DFT results

Compound	Space group	Functional	Result
In3 La8	C2/m, monoclinic	r2SCAN	d ln M/d ln V 10.1; bulk modulus (K) 34.0 GPa
Co1 Fe1 Si2	Cm, monoclinic	r2SCAN	mean atomic volume 10.6 Å^3/atom
Se6 Ti3 V1	R3̄, rhombohedral	r2SCAN	PDOS(EF) of titanium 3d orbitals per eV per atom of Ti 1.31; PDOS(EF) of vanadium 3d orbitals per eV per atom of V 0.20; PDOS(EF) of selenium 4p orbitals per eV per atom of Se 0.074
La2Y3In4	P21/c	r2SCAN	In 5s orbital occupancy per atom 1.2; mean energy of the filled indium 5s states measured from the Fermi level -5.27 eV; In 5p orbital occupancy per atom 2.5; mean energy of the filled indium 5p states measured from the Fermi level -1.17 eV